| compound | symmetry | functional | remark | mixing enthalpy with respect to Immm YSc₄N₅ and Immm YAl₄N₅ [meV/atom] |
|---|---|---|---|---|
| YSc₃AlN₅ | No. 44 | PET-MAD-S 1.6 (machine-learned potential) | doubtful: the cell and its end members may not have kept one structure | 52.66 |
| YScAl₃N₅ | No. 44 | PBE | doubtful: the cell and its end members may not have kept one structure | 71.79 |